* threefold-coordinated Si atom with one dangling bond and three Si neighbours, near the interface between HfO<sub>2</sub> and Si(001), 0.7 Å into the Si from interface 2, the lower (001) face of Si against HfO2, total charge 0, reaction: Si-H → bare Si + H in a nearby bond: DFT-r2SCAN (remark: one path at one site in one model; the products have a lower arrangement; the same calculation in HSE06 missed its lab check) reverse energy barrier 0.52 eV, ΔE<sub>rxn</sub> 1.30 eV
* hydroxylated (101) surface of α-cristobalite SiO<sub>2</sub> with 4.9 single silanol groups nm⁻², etch step (*CH2)2(*O)SiF + H(g) → (*CH2)(*O)SiF• + *CH3 (H• breaking the Si-C back bond, from the C side; CH2 in place of two of the site's O neighbours), surface area of 1.63 nm² per cell: HSE06-D3(BJ)//r²SCAN+rVV10 (remark: this method missed its lab check on barriers; semilocal DFT tends to lower or remove radicals' barriers; the product probably lies well above its usual form) reverse activation barrier, E<sub>a</sub>,rev 1.39 eV
* single oxygen vacancy near the interface between (100)-oriented orthorhombic Hf<sub>0.5</sub>Zr<sub>0.5</sub>O<sub>2</sub> and the amorphous SiO<sub>2</sub> beneath it, 1.8 Å into the orthorhombic Hf0.5Zr0.5O2 from interface 2, total charge +1, reaction: H in the O vacancy → the vacancy + H on a nearby anion: HISS (remark: one path at one site in one model; an end point may not be fully relaxed; may include a change elsewhere in the stack; not checked against measurements) reverse energy barrier 1.11 eV
* H-covered AlN(0001)-2×2 with N adatoms, reaction SiH4(g) + H* → SiH3* + H2(g) (exchange with a surface group; the molecule's H atom bonds to the surface group's H atom, and the rest of the molecule stays on the surface) at a surface N adatom, 1.00 nm² cell: rev-vdW-DF2//r²SCAN+rVV10 (remark: not checked against measurements; the product isn't quite the equation's) reverse barrier height with respect to the products in their adsorbed state 0.20 eV
* Si(001)-(2×1)-Cl surface, reaction Ge2H6(g) + Cl* → GeH3* + GeH3Cl(g) (exchange with a surface group; the two bonds swap partners) at a surface Si atom, A = 2.36 nm² per surface cell: rev-vdW-DF2//r²SCAN+rVV10 (remark: not checked against measurements; other bonds change too; the product isn't quite the equation's) reverse barrier height with respect to the products in their adsorbed state 0.59 eV
* hydroxylated α-Al2O3(0001), with 15.3 bridging OH per nm², reaction O-H* + BCl3 → O-BCl2* + HCl (first ligand exchange), 1.37 nm² cell: RPBE//r²SCAN+rVV10 (remark: r2SCAN+rVV10 missed its lab check on barriers; other bonds change too) reverse barrier height with respect to the products in their adsorbed state 0.35 eV, max(E<sub>j</sub> − E<sub>i</sub>) over all states i and later states j of the reaction path, including the desorbed state 0.38 eV
* interfacial Ge dangling bond (O₂Ge back-bonds) at the Ge(001)/GeO<sub>2</sub> interface, structural model 2, 1.1 Å into the amorphous GeO2 from interface 1, total charge 0, reaction: Ge• + H2 → Ge-H + H: HISS (remark: one path at one site in one model; the products have a lower arrangement; not checked against measurements) reverse energy barrier 0.02 eV, ΔE<sub>rxn</sub> 1.12 eV
* C dangling bond back-bonded to three Si atoms near the interface of SiO<sub>2</sub> on the polar faces of 4H-SiC (model 4), 0.8 Å into the 4H-SiC from interface 2, the C face, (000-1), of 4H-SiC against SiO2, total charge 0, reaction: C• + H2 → C-H + H: RPBE (remark: one path at one site in one model; the products have a lower arrangement; the same calculation in HSE06 missed its lab check) reverse energy barrier 0.41 eV